DFT results

When monoclinic C₆ON₄ (P2₁/c) is calculated with r2SCAN + spin-orbit coupling, the energy separation of the spin-split valence bands is 0.00 meV, the k-linear spin-splitting coefficient of the valence band is 0.00 eV Å, the conduction band spin-splitting energy is 0.00 meV and the conduction-band spin-splitting coefficient α is 0.00 eV Å.
We ran r2SCAN + spin-orbit coupling on ε-ZnO₂H₂ and found that its energy separation of the spin-split valence bands is 0.00 meV and its conduction band spin-splitting energy is 0.00 meV.
We ran r2SCAN + spin-orbit coupling on monoclinic Zr₄ON₃F₅ (P2₁/c) and found that its energy separation of the spin-split valence bands is 0.00 meV, its k-linear spin-splitting coefficient of the valence band is 0.00 eV Å, its conduction band spin-splitting energy is 0.00 meV and its conduction-band spin-splitting coefficient α is 0.00 eV Å.
We ran r2SCAN + spin-orbit coupling on rhombohedral thallium scandium indium bromide TlScIn₂Br₆ (R-3) and found that its energy separation of the spin-split valence bands is 0.00 meV, its k-linear spin-splitting coefficient of the valence band is 0.00 eV Å, its conduction band spin-splitting energy is 0.00 meV and its conduction-band spin-splitting coefficient α is 0.00 eV Å.
We ran r2SCAN + spin-orbit coupling on monoclinic C₁₈H₁₂N₂S₂ (C2) and found that its energy separation of the spin-split valence bands is 0.00 meV and its conduction band spin-splitting energy is 0.00 meV.
We ran r2SCAN + spin-orbit coupling on trigonal InAgP₂Se₆ (P-31c) and found that its energy separation of the spin-split valence bands is 0.00 meV, its k-linear spin-splitting coefficient of the valence band is 0.00 eV Å, its conduction band spin-splitting energy is 0.00 meV and its conduction-band spin-splitting coefficient α is 0.00 eV Å.
When monoclinic C₁₂H₁₀O₄PbS₂ (C2/c) is calculated with r2SCAN + spin-orbit coupling, the energy separation of the spin-split valence bands is 0.00 meV, the k-linear spin-splitting coefficient of the valence band is 0.00 eV Å, the conduction band spin-splitting energy is 0.00 meV and the conduction-band spin-splitting coefficient α is 0.00 eV Å.
We ran r2SCAN + spin-orbit coupling on orthorhombic cesium rubidium neptunium oxide CsRb₂NpO₅ (Immm) and found that its energy separation of the spin-split valence bands is 0.00 meV, its k-linear spin-splitting coefficient of the valence band is 0.00 eV Å, its conduction band spin-splitting energy is 0.00 meV and its conduction-band spin-splitting coefficient α is 0.00 eV Å.
When monoclinic LiSbSiO₅ (C2/c) is calculated with r2SCAN + spin-orbit coupling, the energy separation of the spin-split valence bands is 0.00 meV, the k-linear spin-splitting coefficient of the valence band is 0.00 eV Å, the conduction band spin-splitting energy is 0.00 meV and the conduction-band spin-splitting coefficient α is 0.00 eV Å.
We ran r2SCAN + spin-orbit coupling on wurtzite-stannite MgCu₂SiS₄ and found that its energy separation of the spin-split valence bands is 2 meV, its k-linear spin-splitting coefficient of the valence band is 0.12 eV Å and its conduction band spin-splitting energy is 0.00 meV.
When KAgLa2Br8 (P2/m) is calculated with r2SCAN + spin-orbit coupling, the energy separation of the spin-split valence bands is 0.00 meV, the k-linear spin-splitting coefficient of the valence band is 0.00 eV Å, the conduction band spin-splitting energy is 0.00 meV and the conduction-band spin-splitting coefficient α is 0.00 eV Å.
We ran r2SCAN + spin-orbit coupling on Ir(SH)Se (P3m1) and found that its energy separation of the spin-split valence bands is 54 meV and its conduction band spin-splitting energy is 230 meV.
When monoclinic magnesium palladium oxide Mg₂Pd₃O₈ (C2/m) is calculated with r2SCAN + spin-orbit coupling, the energy separation of the spin-split valence bands is 0.00 meV, the k-linear spin-splitting coefficient of the valence band is 0.00 eV Å, the conduction band spin-splitting energy is 0.00 meV and the conduction-band spin-splitting coefficient α is 0.00 eV Å.
When monoclinic C₇H₁₄AgF₃O₃S₄Si (P2₁) is calculated with r2SCAN + spin-orbit coupling, the energy separation of the spin-split valence bands is 0.00 meV and the conduction band spin-splitting energy is 2 meV.
We ran r2SCAN + spin-orbit coupling on elpasolite Cs2NaLaCl6 (Fm-3m) and found that its energy separation of the spin-split valence bands is 0.00 meV, its k-linear spin-splitting coefficient of the valence band is 0.00 eV Å, its conduction band spin-splitting energy is 0.00 meV and its conduction-band spin-splitting coefficient α is 0.00 eV Å.
When PbTiO3 (Imma) is calculated with r2SCAN + spin-orbit coupling, the energy separation of the spin-split valence bands is 0.00 meV, the k-linear spin-splitting coefficient of the valence band is 0.00 eV Å, the conduction band spin-splitting energy is 0.00 meV and the conduction-band spin-splitting coefficient α is 0.00 eV Å.
When orthorhombic magnesium tantalum nitride Mg₂TaN₃ (Cmc2₁) is calculated with r2SCAN + spin-orbit coupling, the energy separation of the spin-split valence bands is 16 meV and the conduction band spin-splitting energy is 0.00 meV.
When C5H5NO4S (P212121) is calculated with r2SCAN + spin-orbit coupling, the energy separation of the spin-split valence bands is 0.00 meV and the conduction band spin-splitting energy is 0.00 meV.
When monoclinic K₃NbOHF₇ (C2/c) is calculated with r2SCAN + spin-orbit coupling, the energy separation of the spin-split valence bands is 0.00 meV, the k-linear spin-splitting coefficient of the valence band is 0.00 eV Å, the conduction band spin-splitting energy is 0.00 meV and the conduction-band spin-splitting coefficient α is 0.00 eV Å.
When Ag2AsOF5 (Imm2) is calculated with r2SCAN + spin-orbit coupling, the energy separation of the spin-split valence bands is 37 meV and the conduction band spin-splitting energy is 0.00 meV.
We ran r2SCAN + spin-orbit coupling on ThRu4P12 (Im-3) and found that its energy separation of the spin-split valence bands is 0.00 meV, its k-linear spin-splitting coefficient of the valence band is 0.00 eV Å, its conduction band spin-splitting energy is 0.00 meV and its conduction-band spin-splitting coefficient α is 0.00 eV Å.
When triclinic C₉H₁₄ClNO₄S₂ (P-1) is calculated with r2SCAN + spin-orbit coupling, the energy separation of the spin-split valence bands is 0.00 meV, the k-linear spin-splitting coefficient of the valence band is 0.00 eV Å, the conduction band spin-splitting energy is 0.00 meV and the conduction-band spin-splitting coefficient α is 0.00 eV Å.
We ran r2SCAN + spin-orbit coupling on hexagonal LaK₃Ge₂O₇ (P6₃/mmc) and found that its energy separation of the spin-split valence bands is 0.00 meV, its k-linear spin-splitting coefficient of the valence band is 0.00 eV Å, its conduction band spin-splitting energy is 0.00 meV and its conduction-band spin-splitting coefficient α is 0.00 eV Å.
We ran r2SCAN + spin-orbit coupling on tetragonal silver aluminum tin sulfide AgAlSnS₄ (I-4) and found that its energy separation of the spin-split valence bands is 23 meV and its conduction band spin-splitting energy is 0.00 meV.